Calculated properties

bare Ru(0001) surface, reaction RuO4 → RuO3* + O* at a full inhibitor layer of CF3COOH (bound by CF3COOH → C2O2F3* + ½ H2; 6.3 per nm²), less one molecule per cell,, 1.57 nm² supercell, gas pressure 10 Pa by transition-state theory on rev-vdW-DF2//r2SCAN+rVV10 (remark: not checked against measurements; from a constrained structure, not a true saddle; the inhibitors move aside, over an unknown barrier; the rate leaves out the wait in a deeper state, so may be far too fast; the top may be a constrained point on the way into the layer; with estimated vibrations) -> log10 of net reaction events per site per second at 150 °C, disregarding competing reactions -11.4, log10 of net reaction events per site per second at 250 °C, disregarding competing reactions -9.1, log10 of net reaction events per site per second at 350 °C, disregarding competing reactions -7.5
amorphous Ta2O5 with 4.7 OH per 100 Å² of surface, reaction [C5H7O2]* + HfCl4 → Cl* + [C5H7O2]HfCl3* at a full inhibitor layer of acetylacetone (enol) (bound by Hacac + OH* → C5H7O2* + H2O; 3.1 per nm²), less one molecule per cell,, 1.27 nm² supercell, gas pressure 10 Pa by transition-state theory on ωB97M-V//r2SCAN+rVV10 (remark: not checked against measurements; a higher saddle may lie on the way; from a constrained structure, not a true saddle; one patch of a glass that a learned potential made; the product can fall back, so it assumes a further step that takes 1 s; the slab has a lower form; with estimated vibrations) -> log10 of net reaction events per site per second at 150 °C, disregarding competing reactions -19.7, log10 of net reaction events per site per second at 250 °C, disregarding competing reactions -15.9, log10 of net reaction events per site per second at 350 °C, disregarding competing reactions -13.3
bare W(110), reaction Mo(MeCp)(CO)2(NO) → O* + C8H7MoNO2* (Mo(MeCp)(CO)2(NO) = dicarbonyl(methylcyclopentadienyl)(nitrosyl)molybdenum) at a full inhibitor layer of acetic acid (bound by AcOH → C2H3O2* + ½ H2; 7.4 per nm²), 1.48 nm² cell, gas at 10 Pa by transition-state theory on rev-vdW-DF2//r2SCAN+rVV10 (remark: not checked against measurements; from a constrained structure, not a true saddle; the final products' energy is unknown; the inhibitors move aside, over an unknown barrier; with estimated vibrations) -> log10 of net reaction events per site per second at 150 °C, disregarding competing reactions -51.5, log10 of net reaction events per site per second at 250 °C, disregarding competing reactions -42.6, log10 of net reaction events per site per second at 350 °C, disregarding competing reactions -36.6
amorphous Al2O3 with 7.2 OH per 100 Å² of surface, reaction [C6H4N3]* + MoO2Cl2 → Cl* + [C6H4N3]MoO2Cl at a full inhibitor layer of benzotriazole (bound by benzotriazole + OH* → C6H4N3* + H2O; 3.6 per nm²), 1.11 nm² supercell, gas pressure 10 Pa by transition-state theory on optB88-vdW//r2SCAN+rVV10 (remark: not checked against measurements; from a constrained structure, not a true saddle; one patch of a glass that a learned potential made; the slab has a lower form; the top may be a constrained point on the way into the layer; with estimated vibrations) -> log10 of net reaction events per site per second at 250 °C, disregarding competing reactions -16.2, log10 of net reaction events per site per second at 400 °C, disregarding competing reactions -12.8, log10 of net reaction events per site per second at 550 °C, disregarding competing reactions -10.7
bare Cu(111), reaction MeSH → CH3S* + H* (by C-H scission; MeSH = methanethiol), 0.88 nm² cell, gas at 10 Pa by transition-state theory on rev-vdW-DF2//r2SCAN+rVV10 (remark: this method missed its lab check on sticking probabilities; assumes that the H is carried off; with estimated vibrations) -> log10 of net reaction events per site per second at 150 °C, disregarding competing reactions -7.8, log10 of net reaction events per site per second at 250 °C, disregarding competing reactions -6.0, log10 of net reaction events per site per second at 350 °C, disregarding competing reactions -4.8, log10 of net reaction events per site per second at 450 °C, disregarding competing reactions -3.9
clean (100)-oriented TiN surface, reaction [C2H3O2]* + Ru(dmbd)(CO)3 → [C2H3O2]Ru(dmbd)(CO)2* + CO (Ru(dmbd)(CO)3 = tricarbonyl(2,3-dimethylbutadiene)ruthenium) at a full inhibitor layer of acetic acid (bound by AcOH → C2H3O2* + ½ H2; 5.6 per nm²), less one molecule per cell,, 1.78 nm² supercell, gas pressure 10 Pa by transition-state theory on r2SCAN+rVV10 (remark: not checked against measurements; a spectator ligand has slipped on or left its metal; an upper limit; assumes that the by-product leaves freely; no saddle was found; the final products' energy is unknown; the products lie above the transition state; with estimated vibrations) -> log10 of net reaction events per site per second at 150 °C, disregarding competing reactions -23.1, log10 of net reaction events per site per second at 250 °C, disregarding competing reactions -19.2, log10 of net reaction events per site per second at 350 °C, disregarding competing reactions -16.6
amorphous HfO2 with 6.7 OH per 100 Å² of surface, reaction [C2H2N3]* + Hf(NMe2)4 → NMe2* + [C2H2N3]Hf(NMe2)3* (Hf(NMe2)4 = tetrakis(dimethylamido)hafnium) at a full inhibitor layer of 1,2,4-triazole (bound by triazole + OH* → C2H2N3* + H2O; 4.2 per nm²), 1.19 nm² supercell, gas pressure 10 Pa by transition-state theory on HSE06-D3(BJ)//r2SCAN+rVV10 (remark: not checked against measurements; an unconfirmed saddle; one patch of a glass that a learned potential made; the product can fall back, so it assumes a further step that takes 1 s; with estimated vibrations) -> log10 of net reaction events per site per second at 150 °C, disregarding competing reactions -10.1, log10 of net reaction events per site per second at 250 °C, disregarding competing reactions -12.2, log10 of net reaction events per site per second at 350 °C, disregarding competing reactions -13.6
amorphous SiO2 with 4.1 OH per nm², reaction O-H* + Ru(EtCp)(dmpd) → O-Ru(EtCp)* + Hdmpd (Ru(EtCp)(dmpd) = (2,4-dimethylpentadienyl)(ethylcyclopentadienyl)ruthenium) at a full inhibitor layer of trimethoxy(propyl)silane (bound by Si(nPr)(OMe)3 + H* → SiC5H13O2* + CH4O; 2.8 per nm²), 1.45 nm² cell, gas at 10 Pa by transition-state theory on rev-vdW-DF2//r2SCAN+rVV10 (remark: not checked against measurements; from a constrained structure, not a true saddle; one patch of a glass that a learned potential made; the final products' energy is unknown; the slab has a lower form; with estimated vibrations) -> log10 of net reaction events per site per second at 150 °C, disregarding competing reactions -45.8, log10 of net reaction events per site per second at 250 °C, disregarding competing reactions -37.4, log10 of net reaction events per site per second at 350 °C, disregarding competing reactions -31.6
native oxide of tungsten, modeled as amorphous WO3 with 4.1 OH per nm², reaction O-H* + Ru(tmm)(CO)3 → O-Ru(CO)3(tmm·H)* (Ru(tmm)(CO)3 = tricarbonyl(trimethylenemethane)ruthenium) at a full inhibitor layer of butylphosphonic acid (bound by BuPO3H2 + OH* → PC4H10O3* + H2O; 1.4 per nm²), less one molecule per cell,, 1.46 nm² supercell, gas pressure 10 Pa by transition-state theory on optB88-vdW//r2SCAN+rVV10 (remark: not checked against measurements; from a constrained structure, not a true saddle; one patch of a glass that a learned potential made; the product can fall back, so it assumes a further step that takes 1 s; with estimated vibrations) -> log10 of net reaction events per site per second at 150 °C, disregarding competing reactions 2.4, log10 of net reaction events per site per second at 250 °C, disregarding competing reactions -0.3, log10 of net reaction events per site per second at 350 °C, disregarding competing reactions -2.4
bare Mo(110) surface, reaction Mo(NMe2)4 → Mo(NMe2)3* + NMe2* (Mo(NMe2)4 = tetrakis(dimethylamido)molybdenum), 1.12 nm² supercell, gas pressure 10 Pa by transition-state theory on r2SCAN+rVV10 (remark: this method missed its lab check on sticking probabilities; a higher saddle may lie on the way; other bonds change too; the adsorbed molecule has a nearly broken bond) -> log10 of net reaction events per site per second at 150 °C, disregarding competing reactions 4.2, log10 of net reaction events per site per second at 250 °C, disregarding competing reactions 4.1, log10 of net reaction events per site per second at 350 °C, disregarding competing reactions 4.1, log10 of net reaction events per site per second at 450 °C, disregarding competing reactions 4.1
amorphous TiO2 with 4.1 OH per 100 Å² of surface, reaction O-[C6H11]* + Hf(NMe2)4 → O-Hf(NMe2)3* + [C6H11]NMe2 (Hf(NMe2)4 = tetrakis(dimethylamido)hafnium) at a full inhibitor layer of 3-hexyne (bound by hexyne + H* → C6H11*; 2.7 per nm²), less one molecule per cell,, 1.46 nm² supercell, gas pressure 10 Pa by transition-state theory on rev-vdW-DF2//r2SCAN+rVV10 (remark: not checked against measurements; one patch of a glass that a learned potential made; with estimated vibrations) -> log10 of net reaction events per site per second at 150 °C, disregarding competing reactions -5.2, log10 of net reaction events per site per second at 250 °C, disregarding competing reactions -5.3, log10 of net reaction events per site per second at 350 °C, disregarding competing reactions -5.4
amorphous Si3N4 with 4.3×10¹⁴ cm⁻² NH2 and 4.3×10¹⁴ cm⁻² NH, reaction N-H* + Ru(PhEt)(Et-chd) → N-Ru(Et-chd)(PhEt·H)* (Ru(PhEt)(Et-chd) = (1-ethyl-1,4-cyclohexadiene)(ethylbenzene)ruthenium), 1.16 nm² supercell, gas pressure 10 Pa by transition-state theory on optB88-vdW//r2SCAN+rVV10 (remark: r2SCAN+rVV10 missed its lab check on sticking probabilities; a lower path may exist; crowded by its periodic images; its edge-sharing tetrahedra may be unusually reactive; one patch of a glass that a learned potential made; the adsorbed and transition states count from slightly different forms of the surface; the product can fall back, so it assumes a further step that takes 1 s; the reference surface relaxed to a lower form; the slab has a lower form; with estimated vibrations) -> log10 of net reaction events per site per second at 150 °C, disregarding competing reactions -15.0, log10 of net reaction events per site per second at 250 °C, disregarding competing reactions -15.1, log10 of net reaction events per site per second at 350 °C, disregarding competing reactions -15.2, log10 of net reaction events per site per second at 450 °C, disregarding competing reactions -15.3
native copper oxide modeled as Cu2O(100) with 5.6 bridging OH nm⁻², reaction O-H* + HfCp2Cl2 → O-Hf(C5H5)Cl2* + CpH (HfCp2Cl2 = dichlorobis(cyclopentadienyl)hafnium), 1.43 nm² supercell, gas pressure 10 Pa by transition-state theory on HSE06-D3(BJ)//r2SCAN+rVV10 (remark: r2SCAN+rVV10 missed its lab check on sticking probabilities; with estimated vibrations) -> log10 of net reaction events per site per second at 150 °C, disregarding competing reactions -4.0, log10 of net reaction events per site per second at 250 °C, disregarding competing reactions -2.3, log10 of net reaction events per site per second at 350 °C, disregarding competing reactions -2.2, log10 of net reaction events per site per second at 450 °C, disregarding competing reactions -2.1